First-principles data

1. rutile TiO2 [P42/mnm], Co replacing Ti, charge +2, spin 3/2, about Cs symmetry: DD-PBE0 on HSE06 geometries (remark: a lower, rearranged state exists) net spin on all the Co atoms 0.62 electrons, net spin on all the O atoms 2.49 electrons, net spin on all the Ti atoms -0.11 electrons